DFT results

Task: estimate the DFT-HSE06 result for Fe on Zr's site in monoclinic ZrO2 (P21/c) (charge +1, spin 5/2, about C1 symmetry, nucleus: Zr with 7 O at 2.04 to 2.29 Å, 3.15 Å from the atom with the most spin) (remark: hardly checked against measurements for such a metal; the isotropic part is numerically unsure by about 3 MHz; the isotropic part lacks core polarization).
Answer: A(⁹¹Zr) principal value (smallest in magnitude) -1.92 MHz, ⁹¹Zr hyperfine interaction tensor eigenvalue of second-largest magnitude -2.45 MHz and ⁹¹Zr principal hyperfine coupling constant of largest magnitude -3.75 MHz